Simulation summary

Q: What does r2SCAN meta-GGA give for an O atom (bonded to 3 In and 1 Zn; 3.02 Å from the defect) at interstitial H (charge -1; as H on metal; nearest metals In at 1.9 Å, In at 2.0 Å, Ga at 2.7 Å, Ga at 2.8 Å and Zn at 3.0 Å) in amorphous InGaZnO4 quenched at 3 K/ps (remark: such values missed their lab check; a learned potential made the glass; usually not the lowest form at this charge)?
A: The ¹⁷O C_Q is -1.21 MHz and the electric-field-gradient (EFG) asymmetry η is 0.14.